Computed values

adsorbate-free Cu(110) surface, ordered monolayer of the phosphonic acid C6H7O3P (R-PO(OH)2 → RPO3H* + ½ H2, R = phenyl), areal density 3.72 nm⁻², 1-molecule supercell; r2SCAN+rVV10 on rev-vdW-DF2 geometries (remark: this kind of calculation missed its lab check; such changes were mostly too negative; a thicker slab binds a little more weakly); change in work function on coating -1.05 eV
one S atom on free-standing graphene with a 21.8° tilt boundary of pentagons and heptagons; RPBE-D3(0) on r2SCAN+rVV10 geometries (remark: r2SCAN+rVV10 missed the one such barrier measured; bonds of the sheet break open; partly strain, at r2SCAN+rVV10's lattice constant); energy relative to the free atom (at the transition state for passing through) 3.59 eV; energy relative to an adatom on the pristine sheet (at the transition state for passing through) 4.20 eV
a free-standing (101) film of 6 cation layers cut from tetragonal (P42/nmc) HfO2, indexed on a 3.6 × 3.6 × 5.2 Å cell, with 2 H2O taken up on each face, doped with 2 N for O and 1 O vacancy per 45 Å² cell, dopants in the outermost cation layer at the face with the lower vacuum level before doping; PBEsol on r2SCAN+rVV10 geometries (remark: not checked against measurements; the doped film is only metastable); solution energy (taking up NH3 and giving off H2O) 1.392 eV per N
clean rutile GeO$_{2}$(110), ordered monolayer of the sulfonic acid C10H5F17O3S (R-SO3H → RSO3* + H*, R = 1H,1H,2H,2H-perfluorodecyl, H* on a surface anion), areal density 2.24 nm⁻², 2-molecule supercell; rev-vdW-DF2 (remark: not checked against measurements; sensitive to the slab's thickness); reaction energy per molecule (from the uncoated surface and the gas, negative if favourable) -3.00 eV; reaction energy per area (from the uncoated surface and the gas, negative if favourable) -6.7 eV/nm²
CH$_{3}$N(CH)CH$_{3}$* → N(CH$_{3}$)$_{2}$* + CH* on D0₂₃ ZrAl$_{3}$(110) (Al-terminated); rev-vdW-DF2 (remark: this method missed its lab check); activation barrier from the adsorbed reactant 0.74 eV
a-In–Ga–Zn–O with cation ratio In:Ga:Zn = 5:1:6, O atom (bonded to 4 In; 3.80 Å from the defect) at an O vacancy with one H 2.0 Å away (charge -1; as H on metal; the missing O was bonded to 1 In, 1 Ga and 1 Zn; the metals nearest to the vacant site are Zn at 1.6 Å, Ga at 1.7 Å, In at 2.3 Å, Zn at 3.4 Å and In at 3.4 Å); HSE06 on r2SCAN geometries (remark: such values missed their lab check; a learned potential made the glass; it may ionize in a larger cell; metals trap two of the electrons, and in HSE06 such forms are almost never as stable as charge +1); quadrupole coupling C_Q of ¹⁷O 2.13 MHz
Al-for-Ru substitution at the metastable form of the commensurate interface of RuAl(110) with O-terminated low-quartz SiO$_{2}$(0001), substituting on the most compressed Ru site, antisite coverage 1 atom/1.26 nm², coincidence of 10:6 surface cells, twist angle 0°, in-plane strain in SiO$_{2}$ of 1.1% and -1%; DFT (r2SCAN) (remark: not checked against measurements; an idealized interface, with no sites tried inside the SiO2; the partner has distorted; the clean interface may be only metastable; may not be fully relaxed; the host has moments that may be an artifact; the interface was relaxed in a higher electronic state); segregation energy from a substitutional site in bulk RuAl (negative if bound) 0.29 eV
a-In–Ga–Zn–O with cation ratio In:Ga:Zn = 3:2:1, O atom (neighbours Ga at 1.82 Å (which has 5 O), Zn at 1.91 Å (4 O), Zn at 1.93 Å (5 O)), undefected host, quenched structure no. 4, broadening width 1 eV, energies corrected to reproduce the experimental peak in ZnO; r2SCAN with a full core hole (remark: not checked against measurements; a learned potential made the glass); peak cross-section of the O K-edge absorption (1st of 3 peaks) 1.27 Mb; peak cross-section of the O K-edge absorption (2nd of 3 peaks) 0.70 Mb; peak cross-section of the O K-edge absorption (3rd of 3 peaks) 0.38 Mb
a-In–Ga–Zn–O with cation ratio In:Ga:Zn = 2:3:1, O atom (bonded to 2 In and 1 Zn; 2.89 Å from the defect) at interstitial H (charge -1; as a hydroxyl; nearest metals Ga at 2.3 Å, In at 2.7 Å, In at 2.8 Å, In at 3.1 Å and Ga at 3.2 Å); DFT (r2SCAN) (remark: not checked against measurements; a learned potential made the glass; it may ionize in a larger cell; metals trap two of the electrons, and in HSE06 such forms are almost never as stable as charge +1; without the cell's charged background, about 0.2 eV higher per unit of positive charge; with the core hole its sign may differ); initial-state O 1s binding-energy shift (relative to its element's mean in the defect-free film) -0.26 eV; initial-state O 1s binding-energy shift (relative to the same atom without the defect) 0.03 eV
monoclinic Hf$_{0.5}$Zr$_{0.5}$O$_{2}$, space group P21/c, with Zn on 6.25% and W on 6.25% of cation sites, fully relaxed, single Hf$_{14}$Zr$_{14}$Zn$_{2}$W$_{2}$O$_{64}$ SQS; DFT (r2SCAN); mean static permittivity (at fixed strain) 20.4; lowest principal static permittivity (at fixed strain) 16.8; middle principal static permittivity (at fixed strain) 21.6; highest principal static permittivity (at fixed strain) 22.9
amorphous InGaZnO$_{4}$ with 6.9 OH groups/nm², C atom (in C7H12NOZr; bonded to H, 2 C and Zr; one of 5 alike) of the adsorbed product of the step O-Zr(C5H5)(NMe2)2* + H2O → O-Zr(C5H5)(NMe2)(OH)* + HNMe2 (earlier: ZrCp(NMe2)3 binds at O-H and loses NMe2 as HNMe2), coverage 0.86 × 10¹⁴ cm⁻²; PBEsol ΔSCF on r2SCAN+rVV10 geometries (remark: not checked against measurements; one small patch, and a learned potential made the glass; the surface is metastable, as it has a lower form; the product may have lower forms); core-level C 1s binding-energy shift (relative to C bonded to H, 2 C and Zr in gaseous ZrCp(NMe2)3) -0.70 eV
isolated Al adatom on Ti(0001) at an A step (square microfacet); r2SCAN+rVV10 (remark: this method missed its lab check on metal adatoms); adsorption energy at the step's foot, from the free atom (negative if bound) -4.453 eV
amorphous Ga-Zn oxide (Ga:Zn = 1:1), O atom (bonded to 1 Ga and 3 Zn; 3.59 Å from the defect) at an O vacancy (charge 0; the missing O was bonded to 2 Ga and 1 Zn; nearest metals Ga at 1.7 Å, Zn at 1.9 Å, Ga at 2.9 Å, Ga at 3.0 Å and Ga at 3.6 Å); LAK on r2SCAN geometries (remark: such values missed their lab check; a learned potential made the glass; includes a lasting rearrangement of the glass); quadrupole coupling C_Q of ¹⁷O -3.55 MHz
GaAs (111)A (clean, 2x2 reconstruction), reaction CCl4(g) → CCl3* + Cl* (dissociative adsorption; CCl3 goes to the As atom and Cl to the Ga atom) at two bonded surface atoms (bare Ga and bare As), surface cell area 1.66 nm²; rev-vdW-DF2//r2SCAN+rVV10 (remark: r2SCAN+rVV10 missed its lab check on barriers); activation barrier (from the adsorbed state) 0.34 eV; transition-state energy (relative to the separated reactants) -0.01 eV; reverse barrier 0.64 eV; overall barrier (largest rise from any state to a later one) 0.34 eV
reaction MoO2(acac)2(g) + 11/2 O2(g) → Mo(s) + 10 CO(g) + 7 H2O(g), acac: acetylacetonate; CCSD(T) with measured sublimation enthalpies; reaction enthalpy at 298 K -16.74 eV
wurtzite AlN (space group P63mc), Sb on N's site, net spin 1 μB at charge +1 and 0 μB at charge 0; DD-r2SCAN + one-dimensional multiphonon theory with HSE06 coupling (remark: the carrier changes its orbital on the way; from an extrapolated curve; such values missed their lab check badly, and real capture can be far faster); direct multiphonon capture cross-section at 300 K (hole capture at charge 0) 2.1e-21 cm²